HSE06 on r2SCAN geometries predicts that an O atom (bonded to 2 In and 2 Zn; 3.26 Å from the defect) at interstitial H (charge +1; as a hydroxyl; nearest metals Ga at 2.3 Å, Zn at 2.5 Å, Zn at 2.5 Å, In at 2.6 Å and Zn at 2.7 Å) in amorphous InGaZnO4 (remark: such values missed their lab check; a learned potential made the glass) has a quadrupole coupling C_Q of ¹⁷O of 3.48 MHz.